Computed values

Formula & System & Theory & Remark & Highest harmonic vibrational frequency of H [1/cm] & net Bader charge of H [e] \\
\hline
H_i in amorphous InGaZnO$_{4}$ generated with a cooling rate of 270 K/ps & charge -1, with H bonded to Zn at 1.67 Å, In at 1.84 Å, and 2.54 Å from the nearest O & r2SCAN & a learned potential made the glass; this method's wavenumbers just missed their lab check & 1696 & -0.42 \\